{"compound": "Ca3Mg2Cu2As4", "space_group": "P-3m1", "system": "(0001) surface, ending in Mg over As, from the bulk band edges", "method": "HSE06", "ionization energy [eV]": 2.7}
{"compound": "Ruddlesden–Popper Ba3O7Sn2", "system": "(100) slab, outermost layer Ba3O7Sn2, subsurface Ba3O7Sn2, from the bulk band edges", "method": "r2SCAN", "ionization energy [eV]": 4.8}
{"compound": "barium iron tantalum oxide (Ba4FeTaO8)", "space_group": "Cmmm", "system": "(111) slab, outermost layer O, subsurface 2 Ba, from the bulk band edges", "method": "HSE06", "ionization energy [eV]": 4.3}
{"compound": "FO3PSn", "space_group": "P21/c", "system": "(010) slab, outermost layer OF, subsurface Sn, from the bulk band edges", "method": "r2SCAN+rVV10", "ionization energy [eV]": 6.5}
{"compound": "SbN2F5", "space_group": "Immm", "system": "(011) surface, ending in N over N, from the bulk band edges", "method": "r2SCAN+rVV10", "ionization energy [eV]": 10.8}
{"compound": "cobalt scandium chloride (CoSc7Cl12)", "space_group": "R-3", "system": "(11-20) slab, outermost layer Cl, subsurface Cl, from the bulk band edges", "method": "r2SCAN", "ionization energy [eV]": 4.2}
{"compound": "iridium fluoride (IrF4)", "space_group": "Fdd2", "system": "(001) slab, outermost layer 2 F, subsurface IrF2, from the bulk band edges", "method": "HSE06", "ionization energy [eV]": 10.6}
{"compound": "lanthanum aluminum chromium sulfide (La3AlCrS7)", "space_group": "P21", "system": "(001) slab, outermost layer S, subsurface S and La, from the bulk band edges", "method": "HSE06", "ionization energy [eV]": 5.5}
{"compound": "Cu6GeS8W", "space_group": "P63mc", "system": "(10-10) slab, outermost layer half a layer of Cu4S4, subsurface CuWS2, from the bulk band edges", "method": "r2SCAN", "ionization energy [eV]": 4.8}
{"compound": "F4Te", "space_group": "P212121", "system": "(103) slab, outermost layer half a layer of F, subsurface F (out of TeF3), half a layer of Te2F2, TeF2 (out of TeF3), 2 F, 2 F, half a layer of F and 2 F, from the bulk band edges", "method": "HSE06", "ionization energy [eV]": 9.2}
{"compound": "MgNa2O8P2Sr", "space_group": "C2/c", "system": "(110) slab, outermost layer O (out of NaPO2), subsurface O, NaPO, NaPO (out of NaPO2) and O, from the bulk band edges", "method": "HSE06", "ionization energy [eV]": 8.0}
{"compound": "tetragonal double perovskite O6Sr2WZn", "system": "(100) slab, outermost layer O, subsurface O, from the bulk band edges", "method": "HSE06", "ionization energy [eV]": 7.4}